Compound & System & Functional & Remark & ΔE for removal of neutral SiHF$_2$ to infinity (all atoms frozen) [eV] \\
\hline
H/Si(111) (initially one H atop each surface Si) with 1.7 × 10¹⁴ cm⁻² of added HF & recoil ejection of SiHF2 from the surface, kick along the outward normal to the group SiHF2 as a whole, which has 1 Si-Si bond to the surface and whose Si lies 0.65 Å below the highest atom, 1.15 nm² cell at 0 K & PBEsol on r²SCAN geometries & the same calculation in r2SCAN missed its lab check on differences between elements' cohesive energies & 3.06 \\